First-principles data

RPBE gives grain-boundary H in bcc W, S3 (111)[11̄0] symmetric tilt boundary (area per solute atom of 0.70 nm²) (remark: the same calculation in r2SCAN missed its lab check) a solute trapping energy at the most stable trap site relative to an interstitial site in bulk W, negative if trapped of -1.11 eV.
r2SCAN+rVV10 gives rutile TiO2 with 4 interstitial H and 1 Ti vacancy in 16 formula units (lowest-energy configuration found, relaxed to zero stress, space group C2/m) (remark: not checked against measurements) a min. H bond length of 0.985 Å and an effective coordination number (ECoN) of H of 1.
r2SCAN+rVV10 predicts that a C atom (in C5H13O2Si; bonded to 2 H, C and Si) of the adsorbed product of the step N-H* + Si(nPr)(OMe)3 → N-Si(nPr)(OMe)2* + MeOH on β-Si3N4(0001) with 6.0 NH2 and 6.0 NH per nm² (coverage 0.67 per nm²) (remark: the product may have lower forms) has a d(C–H) of 1.10 Å, a d(C–C) of 1.53 Å, a d(C–Si) of 1.86 Å and a z coordinate relative to the highest non-hydrogen atom of the slab without adsorbate of 2.6 Å.
r2SCAN gives a free-standing 3.04 nm thick (110) film of NiAl (Pm-3m) (15 atomic layers, with 8.6 N atoms/nm² adsorbed in an ordered layer on the top face) (remark: not checked against measurements; the adsorbed layer is unstable against desorbing as molecules) an E_ads per N atom (vs. ½ N₂, negative = exothermic, ZPE excluded) of 0.35 eV.